DFT results

GeB3 [Imma], (011) surface, ending in 2 B over GeB3 by r2SCAN → tensile surface stress averaged over directions 0.0 N/m
MgNb2O6 (magnesium niobium oxide) [Pbcn, no. 60], vacant Mg site (VMg) by r2SCAN with HSE06 band edges (remark: further charges may be stable) → transition level above valence band (+1/-2) 1.39 eV, transition level below conduction band (+1/-2) 3.81 eV